Calculated properties

[r²SCAN-D4//ωB97X-D3(BJ)] gas-phase dissociative electron attachment e⁻ + InMeBr2 → InMeBr + Br⁻ (remark: not checked against measurements): thermochemical threshold energy at 0 K = 0.07 eV
[HSE06] monoclinic HfO₂, interstitial Cu atom, charge 0, spin 1/2, about C1 symmetry, nucleus: O with 4 Hf at 2.09 to 2.30 Å and 1 Cu at 2.20 Å, 2.2 Å from the atom with the most spin (remark: this charge is never the stable one): isotropic ¹⁷O hyperfine coupling a = -52.4 MHz, axial ¹⁷O hyperfine coupling b (A∥ = a + 2b) = -10.4 MHz, quadrupole coupling eQVzz/h of ¹⁷O = 1.30 MHz, field-gradient asymmetry η = 0.37, net spin on the atom (in its Voronoi cell) = 0.075 electrons, net s spin on the atom (in its PAW sphere) = 0.006 electrons
[ωB97M-V/SMD//B3LYP-D4 with no outer waters] the aqueous conversion of [Zn(C6H4N3)(H2O)5]⁺ (octahedral, singlet, ligand bound by 1 ring N) to [Zn(C6H4N3)(H2O)4]⁺ (trigonal bipyramidal, singlet, ligand bound by 1 ring N), balanced by liquid water; ligand, in any protonation state: benzotriazole (remark: not checked against measurements): standard Gibbs energy change at 25 °C = 4.4 kJ/mol
[r²SCAN] orthorhombic PtSi (space group Pnma), freestanding (010) thin film (t = 1.08 nm), 6 atomic layers, 300 K, current along [100] (remark: not checked against measurements): ballistic conductance per width (Fermi level shifted by -0.2 eV) = 5.23 G₀/nm, ballistic conductance per width (Fermi level shifted by -0.1 eV) = 5.36 G₀/nm, ballistic conductance per width (Fermi level shifted by +0.1 eV) = 5.71 G₀/nm, ballistic conductance per width (Fermi level shifted by +0.2 eV) = 4.91 G₀/nm
[PBEsol] HfVSi (space group P4/nmm), r2SCAN structure: ballistic conductance per area (across the (001) plane) = 0.289 ×10¹⁵ S/m², ballistic conductance per area (across the (100) plane) = 0.547 ×10¹⁵ S/m², ballistic conductance per area (across the (110) plane) = 0.479 ×10¹⁵ S/m², ballistic conductance per area (across the (101) plane) = 0.503 ×10¹⁵ S/m², ballistic conductance per area (across the (111) plane) = 0.469 ×10¹⁵ S/m²
[LAK ΔSCF on r²SCAN geometries] amorphous In-Ga-Zn oxide (In:Ga:Zn = 2:1:1), O atom (neighbours Zn at 1.93 Å (which has 4 O), In at 2.09 Å (6 O), In at 2.13 Å (5 O); 2.47 Å from the defect) at interstitial H (charge -1; as H on metal; nearest metals In at 1.8 Å, In at 2.3 Å, Zn at 2.4 Å, Zn at 3.0 Å and Zn at 3.1 Å) (remark: not checked against measurements; a learned potential made the glass; usually not the lowest form at this charge; without the cell's charged background, about 0.2 eV higher per unit of positive charge): core-level O 1s binding-energy shift (relative to its element's mean in the defect-free film) = -0.71 eV
[r²SCAN-D4//ωB97X-D3(BJ)] gas-phase reaction HCl + Si(CH3)(OSiH3)3 → CH4 + SiCl(OSiH3)3, second reactant: a molecular model of a methyl; surface modeled: a low-k organosilicate (remark: not checked against measurements): reaction enthalpy at 298 K = -96.1 kJ/mol
[r²SCAN-D4//ωB97X-D3(BJ)] the gas-phase dissociative ionization e⁻ + NHMe → NMe⁺ (rearranged) + H + 2 e⁻, parent molecule: methylaminyl radical (remark: not checked against measurements): thermochemical threshold energy at 0 K = 11.14 eV